Within rev-vdW-DF2, surface decomposition of RuCl(CO)3* to Ru(CO)3* + Cl* on the Al termination of RuAl(100) is found to have a Ru-Cl distance in the transition state (breaking bond) of 2.89 Å, a magnitude of the transition state's imaginary frequency (rigid slab) of 86 cm-1, a net Bader charge on the adsorbate in the transition state of -1.79 e and a zero-point correction to the forward barrier of 0.00 eV.
the reaction RuCl3* → RuCl2* + Cl* on Ru/Si-terminated CsCl-type RuSi(110) was studied in rev-vdW-DF2 (remark: the saddle has no imaginary mode on a rigid slab), where its Ru-Cl distance in the transition state (breaking bond) equals 3.47 Å, its net Bader charge on the adsorbate in the transition state equals -1.53 e and its zero-point correction to the forward barrier equals -0.03 eV.
Within rev-vdW-DF2, the conversion of surface-bound Zn(C2H5) and RuCl4 into surface-bound Zn(C2H5)Cl and RuCl3 on Ru(0001) (remark: DFT didn't follow the whole path; a reactant or product has no intact minimum) is found to have a Ru-Cl distance in the transition state (breaking bond) of 2.28 Å, a Zn-Cl distance in the transition state (forming bond) of 3.59 Å, a magnitude of the transition state's imaginary frequency (rigid slab) of 11 cm-1, a net Bader charge on the adsorbate in the transition state of -0.64 e and a zero-point correction to the forward barrier of -0.02 eV.